Within PBEsol, the Ga3As2Sb(010) surface (space group Imm2) (18.5 Å slab) is found to have a mean nearest-neighbour distance of 2.482 Å, an extent of the slab's atomic coordinates along the surface normal of 16.96 Å and a shortest interatomic distance of 2.452 Å.

A Ge_Ga center in 2H β-gallium selenide (-0.8% (0001) epitaxial strain, dopant fraction 1/16) was studied in PBE+D3 (remark: doubtful: the moment doesn't fit the electron count, so bands are partly filled on this k-mesh), where its total spin magnetic moment of the cell equals 0.556 Bohr magnetons and its maximum local spin moment equals 0.088 Bohr magnetons.

Within PBE, chalcopyrite copper aluminum disulfide is found to have a theoretical widest gap in the density of states around EF of 1.686 eV and a theoretical E_LUMO − E_HOMO of 1.686 eV. In the lab, it shows a band gap of 3.5 eV (chalcopyrite).

Within PBEsol, CdMg3SeTe3 (space group Pmm2) is found to have a bulk modulus K of 40 GPa.

Within PBE, the SnGeO4(010) surface (space group P21/c) (7.0 Å slab) is found to have a theoretical bandgap of 1.68 eV.

Within PBE, the magnesium orthostannate(010) surface (space group Pbam) (4.9 Å slab) is found to have a theoretical minimum vertical band gap of 3.056 eV.

Ga3Al3As3Sb2P (space group P31m) was studied in r2SCAN+D3(BJ), where its hole conductivity effective mass (directional harmonic mean) equals 0.220 m_e and its ΔH_mix relative to GaAlAsSb (P3m1) and GaAlAsP (P3m1) equals -5.684 meV atom⁻¹.

Within optB88-vdW, a sheet of PdTiMoS6 (space group Cm) (2 layers) is found to have an average DOS within approximately ±0.2 eV of the Fermi level of 0.219 states/eV per atom.

Within r2SCAN+rVV10, a 2D sheet of bulk Janus 3R-MoSSe (4-layer) (remark: doubtful) is found to have a work function φ of 5.94 eV.

Within PBEsol+D3(BJ), 1T-tin disulfide is found to have a hole conductivity effective mass (directional harmonic mean) of 0.650 m_e.

the InGaAlN3(010) surface (space group Cm) (6.5 Å slab) was studied in PBE (remark: doubtful: it includes the strain energy of another functional's geometry), where its surface energy per unit area equals 1.65 J/m2.

A Vac_P⁰ center in Al3GaP4 (space group P-43m) (32-atom cell, μi = μi(pure element)) was studied in PET-OMat-S (machine-learned potential), where its defect formation enthalpy ΔHf equals 3.66 eV.

A (110) thin film of BeOs2Si (around 8 Å in thickness, indices relative to the ordered structure's axes) was studied in PBEsol, where its average DOS within approximately ±0.2 eV of the Fermi level equals 0.733 states/eV per atom.

BaPbZrNbO6 (space group I4/mmm) was studied in PBE (remark: doubtful: it includes the strain energy of another functional's geometry), where its ΔH_mix relative to BaPbNb2O6 (P4/mmm) and BaPbZr2O6 (P4/mmm) equals 19.46 meV atom⁻¹.

Within PBEsol, the Cu2TlSe2(101) surface (space group I4/mmm) (11.0 Å slab) is found to have a mean nearest-neighbour distance of 2.545 Å, an extent of the slab's atomic coordinates along the surface normal of 10.29 Å and a shortest interatomic distance of 2.311 Å.

the CdZnO2(010) surface (space group Pmn21) (18.3 Å slab) was studied in PBE, where its theoretical bandgap equals 0.00 eV.